Q: What does r2SCAN with a full core hole give for an O atom (neighbours Ga at 1.95 Å (which has 4 O), Ga at 1.99 Å (4 O), Zn at 2.11 Å (5 O), In at 2.33 Å (5 O); 1.64 Å from the defect) at an O vacancy (charge +2; the missing O was bonded to 2 In, 1 Ga and 1 Zn; nearest metals Ga at 1.6 Å, Zn at 1.9 Å, In at 2.5 Å, In at 2.7 Å and In at 3.3 Å) in a-In–Ga–Zn–O with cation ratio In:Ga:Zn = 2:1:2 (broadening of 1 eV, energy axis shifted so the ZnO peak matches experiment) (remark: not checked against measurements; a learned potential made the glass; includes a lasting rearrangement of the glass)?
A: The O K-edge absorption cross section at the 1st of 2 peaks is 1.23 Mb and the peak absorption cross section at the oxygen K edge (2nd peak out of 2) is 0.62 Mb.

Task: estimate the r2SCAN on HSE06 geometries result for the (Ti_Hf–F_O) defect complex in HfO2 (space group Pca21, #29) (charge 0, spin 1/2, on the O site with 3 Hf at a mean 2.10 Å, about C1 symmetry, nucleus: Hf with 7 O at 2.04 to 2.24 Å, 3.9 Å from the atom with the most spin) (remark: the electron may be partly the host's own).
Answer: spin-up minus spin-down electron count in the atom's Voronoi cell 0.003 electrons

Task: estimate the r2SCAN result for the point defect Os_Ti in rutile TiO2 (space group P42/mnm, #136) (M_tot = 1 μ_B at q = +3, M_tot = 2 μ_B at q = +2) (remark: depends on the cell's size; from an extrapolated curve; such barriers missed their lab check, and real ones can be far lower).
Answer: classical electron capture barrier at charge +3 from the configuration coordinate diagram 0.34 eV

Q: What does HSE06 on r2SCAN geometries give for a Ga atom (bonded to 4 O at 1.79 to 1.95 Å) in a-InGaO (In:Ga = 2:1) (melt-quench model no. 7, without defects) (remark: such values missed their lab check; a learned potential made the glass)?
A: The C_Q(⁷¹Ga) is 25.5 MHz.

Q: What does r2SCAN+rVV10 on rescaled rev-vdW-DF2 geometries give for outward hopping of atomic C at the Mo(111) facet (from the preferred subsurface site in the top 2.15 Å to the preferred adsorption site, at 1.9 C atoms per nm²) (remark: the same calculation in rev-vdW-DF2 missed its lab check)?
A: The effective barrier for the overall process, ZPE not included is 1.53 eV.

Task: estimate the HISS + transition-state theory with a kT/h prefactor result for a near-interface Si dangling bond backed by three Si, HfO2 on Si(001) (0.6 Å into the Si from interface 1, the upper (001) face of Si against HfO2, total charge 0, reaction: Si• + HCl → Si-Cl + H) (remark: one path at one site in one model; the bonds that change differ from those named; the released atom ends up bonded, not free; not checked against measurements).
Answer: zero-point-corrected log10 of the reverse reaction rate in s⁻¹ at 125 °C -7.2 and zero-point-corrected log10 of the reverse reaction rate in s⁻¹ at 400 °C 1.3

Task: estimate the r2SCAN+rVV10 result for the band of the C-H stretch of CH2 bonded to C and N (the 3rd highest in wavenumber of 4 such; one mode per cell) at the reacting site after the step Si-H* + Hf(NEt2)4 → Si-Hf(NEt2)3* + HNEt2 on H-terminated Si(100)-(2×1) (one H per dimer atom) (A_cell = 1.2 nm²) (remark: the product may have lower forms).
Answer: average length of the stretching bonds 1.110 Å and longitudinal Cartesian force constant between the bonded atoms 25.0 eV/Å²

Q: What does r2SCAN give for diffusion of the O interstitial or interstitialcy in bulk rock-salt TiN (remark: not checked against measurements)?
A: The migration energy barrier is 1.06 eV.

Task: estimate the DD-RSH-CAM result for the point defect Y_La in rhombohedral perovskite LaAlO3 (remark: this charge state isn't settled).
Answer: shortest Y–O separation, defect charge +2 2.31 Å, Y off-site displacement, q = +2 0.33 Å, shortest Y–O separation, defect charge 0 2.37 Å and Y off-site displacement, q = 0 0.07 Å

Task: estimate the RPBE on rescaled rev-vdW-DF2 geometries result for substitutional Ag on one Sc site 2.6 Å below the Sc-terminated ScSi(010) surface (axis convention c < a < b) (remark: the same calculation in rev-vdW-DF2 missed its lab check on pure metals).
Answer: E_sub (Ag replacing Sc, solid Ag and Sc as references) 2.38 eV and impurity segregation energy, E(this site) − E(same site type 4.8 Å deep) -0.02 eV

Task: estimate the HSE06 result for the (V_Ga–Hf_Ga) defect complex in beta-Ga2O3 (first Ga site 4-coordinate by O, mean 1.84 Å, second Ga site 4-coordinate by O, mean 1.84 Å, spin-only moments 1 μB (charge -1) and 0 μB (charge -2), charge -2 in a higher-lying local minimum) (remark: it has rearranged away from the named sites; one charge is never the lowest (negative U)).
Answer: (−/2−) double acceptor level above the valence band 2.19 eV and (−/2−) double acceptor level below the conduction band 2.02 eV

Q: What does r2SCAN+rVV10//rev-vdW-DF2 give for the reaction SiBrCH3* → SiCH3* + Br* on Si-terminated HfSi(210) (axes b < c < a) (remark: the same calculation in rev-vdW-DF2 missed its lab check; only an estimate, as no saddle converged; the top lies below the separated reactants or products)?
A: The activation barrier relative to the adsorbed reactant is 0.09 eV.

Task: estimate the HSE06 on r2SCAN geometries result for an extra Ir atom in amorphous GeO2 (charge 0, mean over cells' lowest sites) (remark: not checked against measurements; a learned potential made the glass).
Answer: solution energy relative to a free Ir atom -3.41 eV

Q: What does binary-encounter-Bethe (BEB) theory on G0W0 levels//ωB97X-D3(BJ) give for gaseous MoO2(OiPr) (name: isopropoxodioxomolybdenum) (remark: not checked against measurements)?
A: The total ionization cross section at an incident electron energy of 10 eV is 0.0787 Å², the total ionization cross section at an incident electron energy of 12 eV is 0.376 Å², the total ionization cross section at an incident electron energy of 15 eV is 1.86 Å², the total ionization cross section at an incident electron energy of 20 eV is 5.61 Å², the total ionization cross section at an incident electron energy of 30 eV is 11.2 Å² and the total ionization cross section at an incident electron energy of 50 eV is 16.1 Å².

Task: estimate the RPBE ΔSCF on r2SCAN+rVV10 geometries result for a surface Ru atom (bonded to 9 Ru, and to O of the adsorbate; 0.1 Å above the adsorbate-free surface's top heavy atom; one of 3 alike) beside intact adsorbed Hf(OiPr)4 on clean (0001) surface of ruthenium (adsorbed at an areal density of 0.63/nm²) (remark: its lab check passed, but had no case like this).
Answer: E_B(Ru 3d5/2) (E_F = 0, calibrated to one experimental line) 279.84 eV and ruthenium 3d5/2 core-electron binding energy shift (ΔCEBE) from the same level in the substrate -0.15 eV

Task: estimate the r2SCAN on HSE06 geometries result for N on O's site next to Si on Zr's site in monoclinic ZrO2 (space group P21/c) (charge 0, spin 1/2, on the O site with 4 Zr at a mean 2.21 Å, about C1 symmetry, nucleus: Zr with 6 O at 2.03 to 2.26 Å and 1 N at 2.46 Å, 2.46 Å from the atom with the most spin) (remark: this charge is never the stable one; the isotropic part lacks core polarization; in a test radical the isotropic part was over 25% off the all-electron value).
Answer: ⁹¹Zr anisotropic hyperfine coupling constant b (A∥ = a + 2b) -3.05 MHz

Task: estimate the result of a mean-field microkinetic model on rev-vdW-DF2 (worse than guessing on published processes) for Rh thermal ALD on Rh(100) with CpRh(cod) as precursor and H2O as co-reactant (doses: 10 Pa for 2 s then 100 Pa for 10 s, with 5 s purges, cod: 1,5-cyclooctadiene) (remark: this model missed its lab check; the model has no sink for the precursor's carbon, so any that stays limits growth; saturation is unsure, as dense layers rebuild the surface; no growth of Rh, with solid C favoured; that may be false, as this functional puts deposition too far uphill).
Answer: net Rh growth per cycle at 100 °C 0.00 atoms/nm² and net Rh growth per cycle at 200 °C 0.00 atoms/nm²

Q: What does rev-vdW-DF2 give for a single Pd atom adsorbed on the pristine β-Mo2N(001) surface?
A: The nearest-neighbor N distance at the saddle point of the minimum-barrier hop is 2.11 Å, the saddle-point height over the outermost atom of the clean surface, lowest-energy hopping path is 1.82 Å, the q_Bader at the saddle point of the easiest hop is -0.20 e and the abs(μ_spin) on the adatom (Hirshfeld, easiest-hop saddle) is 0.00 Bohr magnetons.

Q: What does HISS give for interstitial N atom in the vicinity of the SiO2/Si3N4 interface (distance to interface 1 = 1.2 Å, in a-SiO2, CN(N) = 1 at q = +3, CN(Si) = 3 at q = -3) (remark: one site in one model; a metastable level in HSE06; includes a wider rearrangement of the stack; the defect moves or rebonds away from this site; not converged with the cell's size; the same calculation in HSE06 missed its lab check)?
A: The thermodynamic transition level ε(-2/-3) relative to the valence band maximum of amorphous Si3N4 is 2.34 eV.

Task: estimate the HSE06 result for the point defect Sc_In in InAl3P4 (space group P-43m, #215) (chemically ordered alloy).
Answer: shortest Sc–P separation, defect charge 0 2.52 Å and Sc off-site displacement, q = 0 0.01 Å

Q: What does HSE06 give for a near-interface Si vacancy in Si4O5N2/Si(001) (3.4 Å into the Si from interface 1, Si coordination 4) (remark: one site in one model)?
A: The net spin moment of the cell at charge +2 is 0.00 Bohr magnetons and the closest Si–Si distance across the vacancy at charge +2 is 2.94 Å.

Task: estimate the r2SCAN result for C on O's site near the interface of amorphous Al2O3 on amorphous InGaZn4O7 (0.3 Å into the amorphous Al2O3 from interface 1) (remark: one site in one model; one charge is only metastable; includes a wider rearrangement of the stack; the same calculation in HSE06 missed its lab check).
Answer: thermodynamic transition level ε(+2/+1) relative to the valence band maximum of amorphous InGaZn4O7 1.99 eV, thermodynamic transition level ε(+2/0) relative to the valence band maximum of amorphous InGaZn4O7 1.63 eV, thermodynamic transition level ε(0/-2) relative to the valence band maximum of amorphous InGaZn4O7 1.82 eV and thermodynamic transition level ε(-1/-2) relative to the valence band maximum of amorphous InGaZn4O7 1.73 eV

Q: What does r2SCAN + Landauer transport give for substitutional Ti (Si site) at the (101) twin boundary of NiSi in the MnP structure (number of solute atoms per unit GB area = 0.99 nm⁻²) (remark: this method missed its lab check on pure metals' clean boundaries; a lower structure may exist; may not be converged)?
A: The segregation-induced change in GB specific resistance is 0.44 fΩ m², the specific resistance is 2.12 fΩ m², the mean electron reflection probability is 56.9 % and the G/A (Landauer) is 0.2688 ×10¹⁵ S/m².

Q: What does HSE06 ΔSCF on r2SCAN geometries give for an In atom (neighbours O at 2.06, 2.08, 2.12, 2.15 and 2.49 Å; nearest metal In at 3.17 Å; 3.2 Å from the defect) at interstitial H (charge +1; as a hydroxyl; nearest metals In at 2.5 Å, In at 2.6 Å, In at 2.6 Å, In at 2.7 Å and In at 3.2 Å) in a-In–Ga–Zn–O with cation ratio In:Ga:Zn = 10:1:1 (remark: not checked against measurements; a learned potential made the glass; without the cell's charged background, about 0.2 eV higher per unit of positive charge)?
A: The ΔBE(In 3d) relative to the In mean in the defect-free film is 0.31 eV.

Q: What does r2SCAN give for the point defect Pd_i in Al7BN8 (space group Cm, #8) (chemically ordered alloy)?
A: The net atomic charge of Pd from Bader analysis, defect charge state +4 is 0.84 e, the net atomic charge of Pd from Bader analysis, defect charge state +2 is 0.36 e, the net atomic charge of Pd from Bader analysis, defect charge state +1 is 0.05 e and the net atomic charge of Pd from Bader analysis, defect charge state 0 is -0.33 e.

Q: What does r2SCAN give for an In atom (bonded to 6 O; 3.92 Å from the defect) at an O vacancy holding one H (charge +1; as H on metal; the missing O was bonded to 1 In and 2 Zn; nearest metals Zn at 1.9 Å, Zn at 2.0 Å, In at 2.1 Å, In at 3.3 Å and Ga at 3.4 Å) in amorphous In-Ga-Zn oxide (In:Ga:Zn = 3:1:2) (remark: such values missed their lab check, which had only other elements; a learned potential made the glass)?
A: The ¹¹⁵In C_Q is 282 MHz and the asymmetry parameter η of the electric field gradient tensor is 0.56.

Q: What does DD-PBE0 on r2SCAN geometries give for an extra Mo atom in amorphous Y2Si2O7 (charge +3, Fermi level at mid-gap, mean over cells' lowest sites) (remark: not checked against measurements; a learned potential made the glass)?
A: The solution energy relative to a free Mo atom is -4.02 eV.

Task: estimate the DD-RSH-CAM result for Rh on Ba's site in tetragonal BaTiO3 (space group P4mm) (remark: the perfect host is probably unstable at 0 K; less sure for a partly filled d or f shell).
Answer: (0/−) acceptor level above the valence band 3.25 eV and (0/−) acceptor level below the conduction band 1.06 eV

Q: What does ωB97M-V/C-PCM//B3LYP-D4 with no outer waters and a literature proton hydration energy give for the reaction [Bi(H3SiO4)(H2O)7]²⁺ ⇌ [Bi(H3SiO4)(OH)(H2O)5]⁺ + H2O + H⁺ in aqueous solution (ligand, in any protonation state: silicate) (remark: the same calculation in ωB97M-V/SMD missed its lab check)?
A: The acid dissociation constant (pKa) at 25 °C is -3.1.

Q: What does r2SCAN give for the (H_i–V_As) defect complex in cubic GaAs (M_tot = 1 μ_B at q = +1, M_tot = 0 μ_B at q = 0) (remark: one charge is never the lowest (negative U); one vibration describes it poorly; from an extrapolated curve; such barriers missed their lab check, and real ones can be far lower)?
A: The Marcus barrier for electron capture in charge state +1 is 0.02 eV, the classical hole capture barrier at charge 0 from the configuration coordinate diagram is 0.16 eV and the Marcus-theory energy barrier to hole capture, initial charge 0 is 0.11 eV.

Task: estimate the B3LYP-D4/C-PCM with no outer waters result for [Co(NO3)(OH)(H2O)4]⁺ dissolved in water (octahedral, singlet, ligand bound by 1 O; ligand, in any protonation state: nitrate) (remark: a closed shell was kept, though an open one is lower).
Answer: maximum harmonic vibrational wavenumber 3776 cm-1

Q: What does HSE06 give for S on N's site next to Zr on Al's site in wurtzite AlN (space group P63mc) (charge -1, spin 1/2, about C1 symmetry, nucleus: Al with 4 N at 1.86 to 1.96 Å, 2.68 Å from the atom with the most spin) (remark: the ground state is unsure; the isotropic part lacks core polarization)?
A: The ²⁷Al principal hyperfine constant A_ii (smallest in magnitude) is -1.20 MHz, the aluminum-27 A-tensor principal value ranked second by magnitude is -8.50 MHz and the largest-magnitude principal component of A(²⁷Al) is -9.39 MHz.